First-principles data

At the HSE06 ΔSCF on r2SCAN+rVV10 geometries level, an N atom (bonded to O and Si of the surface; accepting an H bond from O) of adsorbed atomic N on SiO₂ (amorphous, 4.1 surface OH per nm²) (surface coverage 0.69 nm⁻²) (remark: not checked against measurements; one small patch, and a learned potential made the glass; the surface is metastable, as it has a lower form; a bond of the surface opens; less sure, as electrons probably drifted into a level that the hole pulls down; about the mean of a spin-split line) shows a N 1s CLS relative to N coordinated to 3 H in an isolated NH₃ molecule of 0.54 eV.
According to transition-state theory with Eckart tunneling on ωB97M-V//ωB97X-D3(BJ), the gas-phase oxygen transfer Ir(acac)(cod) + N2O → IrO(acac)(cod) + N2 (acac: acetylacetonate, cod: 1,5-cyclooctadiene) (remark: this method missed its lab check on rates; needs a change of spin, so may be far slower; strong spin-orbit coupling is left out; a far lower saddle may exist) has a log10 of the HPL rate coefficient (cm³ molecule⁻¹ s⁻¹) on the triplet PES at 100 °C of -34.1, a log10 of the HPL rate coefficient (cm³ molecule⁻¹ s⁻¹) on the triplet PES at 200 °C of -29.6, a log10 of the HPL rate coefficient (cm³ molecule⁻¹ s⁻¹) on the triplet PES at 300 °C of -26.7 and a log10 of the HPL rate coefficient (cm³ molecule⁻¹ s⁻¹) on the triplet PES at 400 °C of -24.6.
According to r2SCAN+rVV10, the reaction GaCl3(g) + H* → GaCl2* + HCl(g) (exchange with a surface group; the two bonds swap partners) at a surface Sn atom next to Ge on H-terminated Ge(001)-(2×1) (periodic surface cell, 2.56 nm²) (remark: not checked against measurements) has a pre-reaction adsorption energy, negative when bound of -0.93 eV, a reaction energy ΔE, separated reactants → separated products of -0.07 eV, an energy of the adsorbed products relative to the separated reactants, before desorption of -0.41 eV and a product desorption energy of 0.34 eV.
At the TASK level, interstitial gallium near the interface between amorphous SiO₂ and amorphous InGaZnO₄ in model 2 (7.0 Å into the amorphous InGaZnO4 from interface 2, bonded to 4 O at charge +3) (remark: one site in one model; shallow levels aren't counted; includes a wider rearrangement of the stack; the defect moves or rebonds away from this site) shows an only stable charge state within the gap of amorphous InGaZnO₄ of 3 e.
At the r2SCAN on HSE06 geometries level, the point defect Agᵢ in β-silicon nitride (space group P6₃/m) (charge -2, spin 1/2, about Cs symmetry, nucleus: Si with 4 N at 1.69 to 1.75 Å, 3.2 Å from the atom with the most spin, mean of 2 alike) (remark: this charge is never the stable one; the isotropic part lacks core polarization) shows an isotropic ²⁹Si hyperfine parameter A_iso of -37.9 MHz and an anisotropic ²⁹Si hyperfine constant b (A∥ = a + 2b) of -2.14 MHz.
According to r²SCAN, interstitial silver diffusion in W₂N (ditungsten nitride) (space group I4₁/amd) has a net atomic charge of Ag from Bader analysis, lowest-energy state of -0.60 e, an Ag magnetic moment in the lowest-energy configuration of 0 Bohr magnetons, a relaxation volume Ω_rel of the lowest-energy state of 26.5 Å^3, a d_min(Ag-W) in the lowest-energy configuration of 2.38 Å and a d_min(Ag-N) in the lowest-energy configuration of 2.75 Å.
According to r2SCAN+rVV10, a free-standing (011) film of 16 cation layers cut from polar orthorhombic (Pca21) Hf0.5Zr0.5O2 (polar axis c, Hf and Zr in alternate planes, bare) (remark: not checked against measurements; it may have no barrier to the lower form; only metastable) has an ECN of cation layer 7 from the P+ surface of 6.5, an ECN of cation layer 8 from the P+ surface of 6.5, an ECN of cation layer 9 from the P+ surface of 6.5, an ECN of cation layer 10 from the P+ surface of 6.5, an ECN of cation layer 11 from the P+ surface of 6.5 and an ECN of cation layer 12 from the P+ surface of 6.5.
According to r²SCAN, a Zn atom (bonded to 3 O; to 4 O without the defect; 1.73 Å from the defect) at an O vacancy with one H 2.2 Å away (charge -1; as H on metal; the missing O was bonded to 2 In and 2 Ga; the metals nearest to the vacant site are In at 1.5 Å, Zn at 1.7 Å, In at 2.3 Å, Ga at 2.8 Å and Ga at 3.7 Å) in amorphous phase of In-Ga-Zn-O with 4:2:3 cation stoichiometry (remark: not checked against measurements; a learned potential made the glass; metals trap two of the electrons, and in HSE06 such forms are almost never as stable as charge +1; without the cell's charged background, about 0.2 eV higher per unit of positive charge; with the core hole its sign may differ) has an initial-state Zn 1s core-level binding energy shift relative to the Zn average in the defect-free film of 0.86 eV and a Zn 1s BE shift (initial state only, same atom, defective minus pristine) of 1.04 eV.
At the ωB97X-D3(BJ) level, the gas-phase protolysis MoHCp2F + HF → MoCp2F2 + H2 shows a Mo-F bond length in the first product (bond formed by the reaction) of 1.98 Å, a BO_Mayer(Mo–F) of the new bond in product 1 of 0.74, a Mo Hirshfeld charge (first product) of 0.60 e, a H–H bond distance (new bond, second product) of 0.76 Å and a Mayer bond order of the new H-H bond in the second product of 1.00.
At the RPBE-D3//r2SCAN+rVV10 level, CoCp(CO)2 adsorbed on hydroxylated bixbyite In2O3(111), with 3.4 bridging OH per nm² (molecular adsorption, coverage 0.56 nm⁻²) (remark: not checked against measurements; a bond of the surface opens) shows an E_ads (negative for stable adsorption) of -0.47 eV.
According to r2SCAN+rVV10//rev-vdW-DF2, Ni(CH₂CHCH₂)₂* → Ni(CH₂CHCH₂)(CH₂CCH₂)* + H* on the Si-terminated NiSi₂(111) surface with 5.2 CH₂CHCH₂/nm² preadsorbed (cell cross-section 1.15 nm^2) (remark: the same calculation in rev-vdW-DF2 missed its lab check on clean surfaces' barriers; the layer has a lower arrangement that the search missed; the surface itself rearranges; the search may have missed a lower arrangement of the layer; it binds differently on the clean surface) has a transition-state destabilisation relative to the clean surface, both energies referenced to the gas (positive = less stable) of 3.42 eV.
At the r²SCAN level, C bound to a monovacancy in Hf (hafnium) (space group P6₃/mmc) (C adjacent to 6 Hf) (remark: rough, from a coarse k-mesh) shows an Ω_rel of -1.1 Å^3.
At the r²SCAN level, Hf₀.₅Zr₀.₅O₂ in the tetragonal P42/nmc structure with La replacing 6.25% of the cations and Cl replacing 3.12% of the anions (zero external stress, random alloy modelled by one Hf₁₅Zr₁₅La₂O₆₂Cl₂ SQS) (remark: the same calculation in r2SCAN+rVV10 missed its lab check; the tetragonal cell is distorted, and is tetragonal only on average) shows an average clamped static dielectric constant of 31.5, a smallest principal static relative permittivity, strain-clamped of 23.4, an intermediate principal clamped static permittivity ε^S of 29.6 and a largest eigenvalue of the static dielectric tensor at fixed strain of 41.7.
According to rev-vdW-DF2, the band of the bend of OH bonded to Si (the higher in wavenumber of 2 such; one mode per cell) at the reacting site before the step O-H* + O-MoO2Cl* → (O)2MoO2* + HCl (earlier: MoO2Cl2 binds at O-H and loses Cl as HCl) on Si(100)-(2×1), with one OH and one H on each dimer, and every OH on the same side of the row (1.2 nm² cell) has a harmonic vibrational frequency of 965 cm^-1.
At the harmonic transition-state theory on RPBE//rev-vdW-DF2 level, Co(CO)₂* → Co(CO)* + CO* on Co(0001) (remark: a ligand is bound by another atom than usual) shows a log10 of the reverse rate constant in s⁻¹ at 300 °C, per site at unit coverages of 11.7.
At the RPBE on r2SCAN geometries level, ruthenium diffusing by the vacancy mechanism in TiSi₂ (titanium disilicide) (space group Cmcm) (on the Ti site, paired with a V_Ti, axes a < c < b) (remark: not checked against measurements; an upper bound; activation energies built on it missed their lab check) shows a migration barrier E_m (∥ [100]) of 4.01 eV, an upper bound on the migration barrier within the (010) plane of 4.45 eV and a highest transition-state energy among the impurity hops, referenced to the ground-state impurity–vacancy complex of 3.32 eV.
At the r2SCAN ΔSCF on r2SCAN+rVV10 geometries level, a C atom (bonded to H, O and 2 C) of intact adsorbed AlMe2(OiPr) on clean anatase TiO₂(101) surface (surface coverage 0.86 nm⁻²) (remark: its lab check passed, but had no case like this) shows a C 1s core ionization energy (relative to the vacuum level of the surface with no adsorbate, calibrated using one experimental peak) of 291.55 eV.
At the r²SCAN level, Ca migration by the vacancy mechanism in Nb4N3 (space group I4/mmm) (on Nb's site, paired with a vacancy of Nb) (remark: not checked against measurements; activation energies built on it missed their lab check) shows a migration barrier within the (001) plane of 3.55 eV, an upper bound on the migration barrier for three-dimensional diffusion of 4.71 eV and a highest transition-state energy among the impurity hops, referenced to the ground-state impurity–vacancy complex of 3.35 eV.
At the HSE level, Cu on La's site in hexagonal La2O3 (space group P-3m1) (net spin 1 μB at charge +1 and 0 μB at charge 0) (remark: it has rearranged away from the named sites; the same atoms are lower as another defect; the host also self-traps holes; such energies were too low in their lab check) shows a vertical excitation energy from the VBM to the defect level, initial charge state +1 of 1.82 eV.
According to r2SCAN+rVV10, O-doped layered hexagonal Al₀.₇₅Sc₀.₂₅N, held flat, with O on 6.25% of anion sites and 2.08% of cation sites vacant for compensation (ε_xx = ε_yy = 0% referred to the wurtzite phase's (0001) plane, one SQS realization, Al₃₅Sc₁₂N₄₅O₃) has an average Bader charge per Al atom of 2.52 e, an average Bader charge per Sc atom of 1.86 e, an average Bader charge per N atom of -2.35 e and an average Bader charge per O atom of -1.61 e.
According to r2SCAN on HSE06 geometries, the point defect Lu_Hf in o-hafnia (space group Pca2₁) (charge +1, spin 1, about C1 symmetry, nucleus: Lu with 7 O at 2.13 to 2.39 Å, part of the defect, 2.35 Å from the atom with the most spin) (remark: a lower, rearranged state exists; the electron may be partly the host's own) has an atomic spin population (Voronoi partitioning) of 0.015 electrons.
At the G0W0@ωB97X-D3(BJ)//ωB97X-D3(BJ) level, gaseous SnF4(NH3) (name: amminetetrafluorotin) shows a binding energy of occupied level 1, counted from the highest, with levels of like energy grouped of 13.9 eV.
At the LAK on r2SCAN geometries level, an O atom (bonded to 4 Zn at 1.94 to 2.23 Å) in amorphous Ga-Zn-O with Ga:Zn = 1:5 (no defects, quench #6) (remark: such values missed their lab check; a learned potential made the glass) shows a C_Q(¹⁷O) of -1.57 MHz.
According to HSE06 on r2SCAN geometries, an O atom (of a hydroxyl; neighbours Zn at 1.88 Å (which has 4 O), Zn at 1.97 Å (5 O); H at 0.972 Å; 0.97 Å from the defect) at interstitial H (charge +1; as a hydroxyl; nearest metals Zn at 2.3 Å, Zn at 2.5 Å, Zn at 2.8 Å, Ga at 3.1 Å and Zn at 3.1 Å) in amorphous phase of In-Ga-Zn-O with 3:1:2 cation stoichiometry (remark: such values missed their lab check; a learned potential made the glass; the sign means little, as η is near 1) has a C_Q(¹⁷O) of 6.69 MHz and an electric-field-gradient (EFG) asymmetry η of 0.89.